Task: estimate the rev-vdW-DF2 result for the reaction cyclo[CH(O)CH2CH2CHCHCH2CH2CH]* + O* → cyclo[CCH2CH2CH(O)CHCH2CH2CH]* + OH* on Rh(211) (remark: not checked against measurements).
Answer: surface reaction energy ΔE, each adsorbate in its own cell -0.36 eV

Task: estimate the ωB97M-V/SMD//B3LYP-D4 result for the third transition state in the aqueous cleavage of the Si-N bond of Si(NHSiH3)2(OH)-NHSiH3 (a cluster model of silicon nitride) by F⁻ (3 further explicit waters, etchant at 1 mol/L, associative path; at this point: Si-N breaks and H transfer).
Answer: Si-N Wiberg bond order (bond to the leaving group) 0.31, charge of the central Si in Knizia's intrinsic atomic orbital scheme 1.77 e and charge of the departing N atom in the intrinsic atomic orbital basis -0.95 e

Q: What does CCSD(T)//PBE0-D3(BJ) give for the gas-phase reaction SnMe3(OiPr) → SnHMe3 + Me2CO (remark: not checked against measurements)?
A: The enthalpy of activation, ΔH‡, at T = 298 K for one step is 199.6 kJ/mol.

Q: What does PBE0-D3(BJ) on r2SCAN+rVV10 geometries give for the reaction Si-N + H2S → Si-SH + H-N of one molecule with one Si-N bond in Si3N4 glass (one typical bond, r = 1.81 Å, θ(Si–N–Si) = 114°/125° to it, nearest neighbors of attacked Si: 4 N, of leaving N: 3 Si) (remark: barely checked against measurements; a learned potential made the glass; other bonds change too; probably about 0.2 eV too low, to judge by coupled cluster on molecules; the highest of 2 saddles; includes the molecule's move from another atom, where it may react more easily; a higher saddle may lie on the way)?
A: The transition-state energy above the molecule's lowest state beside the bond is 0.99 eV.

Q: What does r2SCAN+rVV10 give for a vacancy of Sb beside a vacancy of Sb in free-standing monolayer antimonene (buckled honeycomb) (remark: depends on the cell's size; not checked against measurements)?
A: The binding energy of the complex (> 0 is attractive) for neutral defects is 1.40 eV.

Task: estimate the LDA result for the polar Pca2₁ phase of HfO2 with 6.25 cat.% Ce ((001) thin film under +3% epitaxial strain, equal biaxial, one Hf30Ce2O64 SQS supercell, single-domain, Cartesian 1 along the longest lattice vector of the polar cell, 3 along +P with fluorite as the zero of polarization) (remark: not checked against measurements).
Answer: stiffness matrix element C11 236 GPa, stiffness matrix element C22 363 GPa, stiffness matrix element C33 336 GPa, stiffness matrix element C23 111 GPa, stiffness matrix element C13 74 GPa and stiffness matrix element C12 68 GPa

Q: What does r2SCAN+rVV10 give for the reaction Ga (adatom) + Si (top layer) → Ga (top layer) + Si (adatom) (an adatom's exchange into the top layer) on clean Si(001)-2×1, strained by −3.0% in its plane (2.22 nm² cell) (remark: not checked against measurements; a bare dimer is flat rather than buckled in some state; a structure isn't fully relaxed)?
A: The barrier height is 1.31 eV and the reverse activation energy is 0.65 eV.

Task: estimate the r2SCAN+rVV10 result for one HCl molecule in amorphous SiO2 with one OH group to six Si (modelled as Si36O75H6) (at one cell's bottleneck, centred 2.42 Å from the nearest atom of the undisturbed glass, closest contact H to O 2.29 Å, at the transition state) (remark: the glass is a bond-switching model; a lower path may be missing).
Answer: highest harmonic vibrational wavenumber of the guest in the rigid glass 2860 1/cm, 2nd highest harmonic normal-mode frequency of the gas species with the glass network fixed 390 1/cm, 3rd highest guest harmonic frequency in the frozen-host approximation 220 1/cm, harmonic vibrational frequency of the guest's 4th highest mode with the glass atoms frozen 150 1/cm and harmonic vibrational frequency of the guest's 5th highest mode with the glass atoms frozen 130 1/cm

Task: estimate the PBEsol result for As on the Si site at the Σ11 (113)[1-10] symmetric tilt grain boundary in fluorite NiSi2 (Γ = 1/0.72 atoms/nm²) (remark: not checked against measurements).
Answer: change in Griffith work of interfacial separation per solute atom (Rice-Wang, negative if embrittling), solute kept at the site where cleavage finds it -0.85 eV

Task: estimate the PBE0-D3(BJ) result for the gas-phase reaction Te(OiPr)2 + H2O → Te(OH)(OiPr) + iPrOH (remark: not checked against measurements; the barrier from the reactants' complex may be much higher).
Answer: one-step enthalpic barrier at 298 K, measured from the isolated reactants 51.8 kJ/mol and entropy of the transition state relative to the separated reactants at 298 K and 1 bar, single step -157 J/(mol K)

Q: What does vdW-DF2 give for CF3COOH adsorbed on TiN(111), with a full layer of O in the places of the next N (coverage 1.08 per nm², reacted: split into C2O2F3 (on Ti) and H (on O), 1 O-H bond opened) (remark: not checked against measurements; an idealized termination; other products may be lower)?
A: The adsorption energy with surface reaction, referenced to the gas-phase molecule (exothermic negative) is -1.73 eV.

Q: What does transition-state theory with Eckart tunneling on PBE0-D3(BJ)//ωB97X-D3(BJ) give for the gas-phase formation of MoO2(SiH3)F and HF from MoO2F2 and SiH4 by silylation (remark: not checked against measurements)?
A: The log₁₀[k∞(100 °C)/(cm³ molec⁻¹ s⁻¹)] is -33.8, the log₁₀[k∞(200 °C)/(cm³ molec⁻¹ s⁻¹)] is -29.3, the log₁₀[k∞(300 °C)/(cm³ molec⁻¹ s⁻¹)] is -26.3 and the log₁₀[k∞(400 °C)/(cm³ molec⁻¹ s⁻¹)] is -24.2.

Q: What does r2SCAN give for an H atom (neighbours In at 1.77 Å (which has 5 O); nearest O at 2.44 and 2.62 Å) at an O vacancy holding one H (charge 0; as H on metal; the missing O was bonded to 1 In, 1 Ga and 2 Zn; nearest metals Ga at 1.8 Å, Zn at 2.1 Å, In at 2.4 Å, Zn at 2.5 Å and Ga at 3.5 Å) in amorphous InGaZnO4 (cooled at 3 K/ps) (remark: a learned potential made the glass; it may ionize in a larger cell; this form is never the stable one in HSE06)?
A: The s-orbital spin population in the atom's PAW sphere is 0.018 electrons.

Task: estimate the HSE06-D3(BJ)//r2SCAN+rVV10 result for the reaction SiCl2(g) + Cl* → SiCl3* (insertion in a surface bond) at a surface Si atom on Cl-covered Si(001)-2×1, strained by −1.5% in its plane (lateral cell area of 2.29 nm²) (remark: not checked against measurements).
Answer: transition-state energy relative to the adsorbed state 0.38 eV, relative energy of the transition state (zero = separated reactants) 0.00 eV, reverse activation energy 1.64 eV and overall barrier height, largest energy difference between any state and a later, higher one 0.38 eV

Task: estimate the r2SCAN+SOC result for Ni2HfSi2 (space group No. 139) (remark: not checked against measurements).
Answer: spin-summed Fermi surface area 31.2 Å⁻², Fermi velocity averaged over the Fermi surface 5.95 ×10⁵ m/s and N(EF) 0.468 states/(eV atom)

Q: What does rev-vdW-DF2 give for 1H-TaS2 monolayer, free-standing, with one top-side S point vacancy and one Zr atom (deposited from above, final relaxed position)?
A: The Bader charge on the Zr atom is 1.16 e, the atomic moment of zirconium by Hirshfeld analysis is 0.00 Bohr magnetons, the total magnetic moment is 0 Bohr magnetons, the nearest-neighbor Zr–S distance is 2.43 Å and the nearest-neighbor Zr–Ta distance is 2.84 Å.

Task: estimate the r2SCAN result for one excess Na atom in hydrogenated a-SiCN at 39 at.% H (q = +1, ensemble mean over amorphous models, lowest-energy site in each) (remark: this method missed its lab check; the glass is a bond-switching model).
Answer: d_min(Na–X), X = any neighbouring atom 2.37 Å

Task: estimate the ωB97X-D3(BJ) result for the gas-phase formation of MoO(SiH3)Cl2 and HCl from MoOCl3 and SiH4 by silylation.
Answer: length of the new molybdenum–silicon bond in the first reaction product 2.50 Å, Mayer bond order (MBO) of the newly formed Mo–Si bond in the first product 0.99, Hirshfeld charge q(Mo) in the first product 0.64 e, length of the newly formed H–Cl bond in the second product 1.28 Å and Mayer bond order (MBO) of the newly formed H–Cl bond in the second product 0.99

Task: estimate the ωB97X-D3(BJ) result for the reactant-side complex (gas-phase oxidative addition, MoCl4 + SiH4 → MoH(SiH3)Cl4) (spin multiplicity 3).
Answer: entropy with respect to the infinitely separated reactants (298 K, 1 bar) -118.5 J/(mol K), overall charge on the first reactant's atoms by Hirshfeld (stockholder) partitioning -0.07 e and Nα − Nβ on the first reactant fragment 1.98

Task: estimate the r2SCAN+rVV10 result for the reaction Si-O + HCl → Si-Cl + H-O of one molecule with one Si-O bond in amorphous organosilicate dielectric (SiCOH) averaging 0.33 methyl groups per silicon atom (simulated as Si30C10O55H30) (at one 1.65 Å bond picked for a low transition state, with the attacked Si bonded to 3 O and 1 C, and the leaving O to 2 Si at an angle of 122° to the bond, before the molecule comes) (remark: the glass is a bond-switching model).
Answer: Bader atomic charge Q of the attacked silicon centre 3.16 e and q_Bader(leaving O) -1.63 e

Q: What does PBEsol on rescaled r2SCAN geometries give for a free-standing 1.36 nm thick (110) film of MoSi2 (space group I4/mmm) (6 atomic layers) (remark: this method missed its lab check on elements' work functions)?
A: The WF is 4.23 eV.

Task: estimate the rev-vdW-DF2 result for the dissociation of adsorbed CH2CCHCH into adsorbed CH2CCHC and H on Ir(111) (remark: not checked against measurements).
Answer: surface reaction energy ΔE, each adsorbate in its own cell -0.01 eV

Task: estimate the PBEsol (partly with r2SCAN force constants) + T-matrix and Boltzmann transport result for In-site Si in zinc-blende InP (q = +1, without phonon-carrier scattering) (remark: the same calculation in r2SCAN missed its lab check on dopants that give free carriers; the defect's scattering is probably a little low).
Answer: concentration of defects at which the phonon thermal conductivity at 300 K falls by 10% 7.2e+18 per cm³ and concentration of defects at which the phonon thermal conductivity at 300 K falls by 50% 1.1e+20 per cm³

Q: What does HSE06 give for As at an interstitial site in monoclinic HfO2 (space group No. 14) (in the lowest-energy configuration along its migration path) (remark: not checked against measurements)?
A: The relaxation volume in charge state +3 with the Fermi level at the valence band maximum is 18.2 Å³ and the relaxation volume in charge state +3 with the Fermi level at the conduction band minimum is 18.4 Å³.

Task: estimate the rev-vdW-DF2 result for an ordered monolayer of the aminosilane C15H35NOSi (O-H* + R-SiMe2(NMe2) → O-SiMe2R* + HNMe2, R = 11-hydroxyundecyl) on silanol-terminated (101) alpha-cristobalite SiO2 with 4.9 Q³ Si-OH sites per nm² (2.45 molecules/nm², 2 per cell).
Answer: number of gauche defects in the tails 0 per cell, average number of bonds to the surface 1 per molecule and mean molecule–substrate silicon–oxygen bond distance 1.68 Å

Q: What does r2SCAN+rVV10//rev-vdW-DF2 give for *CH3CCHCCH2 → *CH2CCHCCH2 + *H on RuAl(100) (Al-terminated) (remark: not checked against measurements)?
A: The surface reaction energy ΔE, each adsorbate in its own cell is 0.82 eV.

Task: estimate the LAK on r2SCAN geometries result for an O atom (bonded to 1 In and 3 Zn; 2.60 Å from the defect) at interstitial H (charge -1; as H on metal; nearest metals Zn at 1.7 Å, Ga at 1.7 Å, Zn at 2.3 Å, Zn at 2.7 Å and Ga at 3.1 Å) in a-InGaZnO (In:Ga:Zn = 4:1:1) (remark: such values missed their lab check; a learned potential made the glass; usually not the lowest form at this charge).
Answer: electric quadrupole coupling constant C_Q of the O-17 nucleus 2.02 MHz

Q: What does LAK on r2SCAN geometries give for an O atom (bonded to 3 In and 1 Ga; to 2 In and 1 Ga without the defect; 3.07 Å from the defect) at interstitial H (charge +1; as a hydroxyl; nearest metals In at 2.6 Å, In at 2.6 Å, In at 2.7 Å, In at 3.1 Å and In at 3.3 Å) in a-InGaZnO (In:Ga:Zn = 3:1:2) (remark: such values missed their lab check; a learned potential made the glass)?
A: The electric quadrupole coupling constant C_Q of the O-17 nucleus is 4.18 MHz.

Q: What does HSE06 on r2SCAN geometries give for an O atom (of a hydroxyl; neighbours Zn at 2.05 Å (which has 5 O), In at 2.24 Å (6 O), Zn at 2.24 Å (4 O); H at 0.972 Å; 0.97 Å from the defect) at interstitial H (charge -1; as a hydroxyl; nearest metals Zn at 2.5 Å, In at 2.6 Å, Zn at 2.6 Å, Zn at 2.9 Å and Zn at 3.0 Å) in amorphous In-Ga-Zn oxide (In:Ga:Zn = 1:1:2) (remark: such values missed their lab check; a learned potential made the glass; it may ionize in a larger cell; metals trap two of the electrons, and in HSE06 such forms are almost never as stable as charge +1; includes a lasting rearrangement of the glass)?
A: The electric quadrupole coupling constant C_Q of the O-17 nucleus is -5.85 MHz and the asymmetry parameter η of the electric field gradient tensor is 0.21.

Task: estimate the a collision-limit estimate on ωB97M-V//PBE0-D3(BJ) result for the gas-phase reaction BCl3(NH2Me) → BCl3 + MeNH2 (remark: not checked against measurements).
Answer: maximum possible log10 k∞ at 200 °C, k∞ in s⁻¹ 4.5, maximum possible log10 k∞ at 300 °C, k∞ in s⁻¹ 6.9 and maximum possible log10 k∞ at 400 °C, k∞ in s⁻¹ 8.6

Task: estimate the scalar-relativistic CCSD(T) result for an isolated pair of neutral O and Pt atoms (lowest electronic state found, head-on collision, by centre-of-mass energy) (remark: not checked against measurements; lacks spin-orbit coupling, which matters here).
Answer: internuclear separation at closest approach for E = 1 eV 1.382 Å, internuclear separation at closest approach for E = 3 eV 1.339 Å, internuclear separation at closest approach for E = 10 eV 1.241 Å, internuclear separation at closest approach for E = 30 eV 1.094 Å and internuclear separation at closest approach for E = 100 eV 0.885 Å

Task: estimate the r2SCAN result for Ga-site Mg in zinc-blende GaAs (space group No. 216) (q = -1).
Answer: Mg-As bond length (4 nearest As atoms) 2.54 Å and radial force constant kr between Mg and each of its 4 nearest As neighbours 5.2 eV/Å²